Simulation summary

Calculations on the (0001) surface plane of Ti3AsSe3 (No. 176) (8.8 Å thick film) with PBEsol yield an electronic DOS in a window of about ±0.2 eV centered on the Fermi energy of 1.036 states/eV per atom.
Calculations on a thin film exposing the (100) face of Pd2Au3In2 (approximately 9 Å thick, indexed in the unit cell of the ordered structure) with mBEEF (remark: doubtful) yield an electronic DOS in a window of about ±0.2 eV centered on the Fermi energy of 0.398 states/eV per atom.
With r2SCAN, we obtain for a neutral v(Au) center (site 1 of 3) in Ni3Au3InSn5 (No. 156) (supercell of 36 atoms) an electronic DOS in a window of about ±0.4 eV centered on the Fermi energy of 0.444 states/eV per atom.
With LDA, we obtain for Co3IrPt4Si4 (No. 121) (remark: doubtful: it includes the strain energy of another functional's geometry) an energy of mixing ΔE_mix (reference states: CoPtSi and IrPtSi, both in space group P4/nmm) of 4.344 meV atom⁻¹.
Calculations on a neutral v(Al) center (site 1 of 3) in In2Ga3Al3P8 (No. 6) (supercell size: 32 atoms, reference: pure elements) with r2SCAN yield a formation energy of 5.11 eV.
With HSE06, we obtain for a neutral Al vacancy (next to 4 Sb) in GaAl4PSb4 (Cm) (30-atom cell, from the pure elements) (remark: doubtful: it includes the strain energy of another functional's geometry) a formation energy of 3.37 eV.
With HSE06, we obtain for the (10-11) surface of Ta7V6 (R-3m) (12.9 Å film) an electronic DOS in a window of about ±0.2 eV centered on the Fermi energy of 0.651 states/eV per atom.
Calculations on the (11-20) surface plane of Hf3C2 (No. 166) (6.5 Å thick film) with HISS yield an electronic DOS in a window of about ±0.2 eV centered on the Fermi energy of 0.370 states/eV per atom.
Calculations on a thin film exposing the (11-20) face of NiAuSnSb (about 10 Å thick, orientation given in the ordered crystal's axes, with indium in place of the outermost tin) with PBEsol yield an average nearest-neighbor distance of 2.573 angstrom, a vertical height h between the lowest and highest atoms of 8.231 angstrom and a nearest-neighbor distance between a substituted site and the rest of the film of 2.606 angstrom.
With PBEsol, we obtain for Mg6In8Ga (No. 148) a cell volume per atom of 23.5 Å3/atom.
Calculations on the (311) surface plane of dimagnesium silicide (No. 225) (22.9 Å thick film) with HSE12s yield an ionisation energy of 3.91 eV.
Calculations on a neutral v(Sr) center in strontium orthogermanate (No. 139) (supercell size: 35 atoms, reference: pure elements) with HSE06 (remark: doubtful: it includes the strain energy of another functional's geometry) yield a formation energy of 9.97 eV.